When K2TeI2Cl4 in C2/m is calculated with r2SCAN+rVV10, the mass density is 3.22 g/cm^3, the signed distance to the hull of all other phases (positive above) is 76 meV per atom and the cohesive energy is 2.62 eV per atom.

When the potassium gold telluride KAuTe in Pmma is calculated with BEEF-vdW, the mass density is 5.14 g/cm^3.

We ran r2SCAN+rVV10 on intermetallic Ra2AuBi in Fm-3m and found that its mass density is 9.33 g/cm^3, its signed distance to the hull of all other phases (positive above) is 1 meV per atom and its cohesive energy is 3.35 eV per atom.

We ran r2SCAN on intermetallic CuZn in Pnma and found that its mass density is 8.61 g/cm^3, its signed distance to the hull of all other phases (positive above) is 9 meV per atom, its cohesive energy is 2.78 eV per atom and its density of states at the Fermi level is 0.29 per eV per atom. Experiment gives CuZn (zhanghengite, Pm-3m) a density of 8.32 g/cm³ (calculated from X-ray cell).

When the scandium zirconium niobium carbide ScZr2NbC4 in I4/mmm is calculated with r2SCAN, the mass density is 6.16 g/cm^3, the signed distance to the hull of all other phases (positive above) is 24 meV per atom, the cohesive energy is 7.39 eV per atom and the density of states at the Fermi level is 0.14 per eV per atom.

We ran r2SCAN+rVV10 on SnTl2As2Se6 in P-3 and found that its mass density is 6.15 g/cm^3, its signed distance to the hull of all other phases (positive above) is -9 meV per atom and its cohesive energy is 3.11 eV per atom.

When Rb2H2O in Cm is calculated with r2SCAN+rVV10, the mass density is 3.31 g/cm^3, the signed distance to the hull of all other phases (positive above) is 22 meV per atom and the cohesive energy is 2.80 eV per atom.

We ran r2SCAN+rVV10 on AgYTe2 in P3m1 and found that its mass density is 5.99 g/cm^3, its signed distance to the hull of all other phases (positive above) is 31 meV per atom and its cohesive energy is 4.18 eV per atom. In experiments on it, the density is 6.6 g/cm³ (trigonal, CuScS2 type, X-ray).

When GaSCl in Pmn2_1 is calculated with vdW-DF3-opt2, the mass density is 3.24 g/cm^3.

When α-quartz silicon(IV) oxide is calculated with r2SCAN, the mass density is 2.63 g/cm^3, the signed distance to the hull of all other phases (positive above) is -390 meV per atom and the cohesive energy is 6.47 eV per atom. Measurements on it find a density of 2.6 g/cm³ (quartz, citrine variety) and a cohesive energy of 1859 kJ/mol (α-quartz, 298 K, enthalpy of atomisation from thermochemical data).

We ran r2SCAN on the titanium vanadium phosphide TiVP in Pnma and found that its mass density is 5.34 g/cm^3, its signed distance to the hull of all other phases (positive above) is -149 meV per atom, its cohesive energy is 5.43 eV per atom and its density of states at the Fermi level is 0.43 per eV per atom.

We ran r2SCAN+rVV10 on YRuOsSb in P4/nmm and found that its mass density is 11.89 g/cm^3, its signed distance to the hull of all other phases (positive above) is 494 meV per atom, its cohesive energy is 5.77 eV per atom and its density of states at the Fermi level is 0.02 per eV per atom.

We ran r2SCAN+rVV10 on PaLaN2Se in Amm2 and found that its mass density is 7.77 g/cm^3, its signed distance to the hull of all other phases (positive above) is -20 meV per atom and its cohesive energy is 6.79 eV per atom.

We ran PBEsol on intermetallic LiHf2Rh3 in P-3m1 and found that its mass density is 12.05 g/cm^3 and its density of states at the Fermi level is 0.30 per eV per atom.

We ran r2SCAN on intermetallic ThCoAl in P-62m and found that its mass density is 9.37 g/cm^3, its signed distance to the hull of all other phases (positive above) is 11 meV per atom, its cohesive energy is 5.17 eV per atom and its density of states at the Fermi level is 0.65 per eV per atom.

We ran r2SCAN on the thallium barium lead oxide TlBa2PbO6 in R-3 and found that its mass density is 8.20 g/cm^3, its cohesive energy is 4.29 eV per atom and its density of states at the Fermi level is 0.315 per eV per atom.

When RbTaB6O12 in R-3 is calculated with r2SCAN+rVV10, the mass density is 3.65 g/cm^3, the signed distance to the hull of all other phases (positive above) is 46 meV per atom and the cohesive energy is 6.74 eV per atom.

We ran r2SCAN on NiCr2Se2S2 in C2/m and found that its mass density is 4.98 g/cm^3, its signed distance to the hull of all other phases (positive above) is 52 meV per atom and its cohesive energy is 3.97 eV per atom.

When the magnesium technetium boride MgTcB4 in Pmmm is calculated with r2SCAN, the mass density is 5.24 g/cm^3, the cohesive energy is 5.70 eV per atom and the density of states at the Fermi level is 0.264 per eV per atom.

When Cs3BN2 in Immm is calculated with r2SCAN+rVV10, the mass density is 4.87 g/cm^3 and the cohesive energy is 3.60 eV per atom.

We ran r2SCAN+rVV10 on Ca2Cs3H4F3 in I4/mmm and found that its mass density is 3.71 g/cm^3, its signed distance to the hull of all other phases (positive above) is 19 meV per atom and its cohesive energy is 3.40 eV per atom.

We ran r2SCAN on the magnesium platinum silicide MgPt2Si in P-6m2 and found that its mass density is 10.92 g/cm^3, its cohesive energy is 5.08 eV per atom and its density of states at the Fermi level is 0.261 per eV per atom.

When the sodium palladium arsenide Na7Pd4As in P3m1 is calculated with r2SCAN, the mass density is 3.68 g/cm^3, the signed distance to the hull of all other phases (positive above) is 75 meV per atom, the cohesive energy is 2.43 eV per atom and the density of states at the Fermi level is 0.51 per eV per atom.

When potassium iodate in R3 is calculated with r2SCAN, the mass density is 4.00 g/cm^3, the signed distance to the hull of all other phases (positive above) is -95 meV per atom and the cohesive energy is 3.12 eV per atom. Experimentally, KIO3 (P1) has a density of 3.89 g/cm³ (298 K).